DFT results

W(110) with a (2×1) array of threefold-coordinated O adatoms at a coverage of 0.5 ML, reaction C3H9Si* → CH3* + C2H6Si* at a full inhibitor layer of (dimethylamino)trimethylsilane (bound by SiMe3(NMe2) → SiC3H9* + C2H6N*; 1.2 per nm²), cell footprint 1.70 nm²; optB88-vdW//r2SCAN+rVV10 (remark: r2SCAN+rVV10 missed its lab check on layers' densities and losses; the products may lie far above their lowest places); ΔE$_{r}$ (products adsorbed on the surface) 0.78 eV
bare TiN(100) surface, reaction GaCl3 → GaCl2* + Cl* at a full inhibitor layer of aniline (bound by aniline → C6H6N* + ½ H2; 4.5 per nm²), cell footprint 1.78 nm²; r2SCAN+rVV10 (remark: not checked against measurements; other bonds change too); reaction energy to the adsorbed products, relative to the separated reactants -0.37 eV
HfO$_{2}$ (amorphous, 6.7 surface F per nm²), tricarbonyl(trimethylenemethane)ruthenium adsorbed, cell footprint 1.19 nm²; transition-state theory on r2SCAN+rVV10 (remark: not checked against measurements; one patch of a glass that a learned potential made; the slab has a lower form); Arrhenius desorption activation energy of the intact molecule at 250 °C 0.97 eV; log10(A$_{des}$ / s⁻¹) for molecular desorption at 250 °C 17.7; decadic logarithm of the molecular desorption rate constant in s⁻¹ at 150 °C 6.1; decadic logarithm of the molecular desorption rate constant in s⁻¹ at 250 °C 8.4; decadic logarithm of the molecular desorption rate constant in s⁻¹ at 350 °C 9.8; decadic logarithm of the molecular desorption rate constant in s⁻¹ at 450 °C 10.9
clean ruthenium (0001) surface, reaction [C6H4FN]H* + Ru(EtCp)2 → [C6H4FN]Ru(EtCp)* + EtCpH (Ru(EtCp)2 = bis(ethylcyclopentadienyl)ruthenium) at a full inhibitor layer of FC6H4NH2 (bound by FC6H4NH2 → C6H5NF* + ½ H2; 2.5 per nm²), less one molecule per cell,, 1.57 nm² surface unit cell, gas-phase pressure of 10 Pa; transition-state theory on r2SCAN+rVV10 (remark: not checked against measurements; with estimated vibrations); log10(net TOF / s⁻¹) at 150 °C, without competing reactions -21.0; log10(net TOF / s⁻¹) at 250 °C, without competing reactions -17.3; log10(net TOF / s⁻¹) at 350 °C, without competing reactions -14.7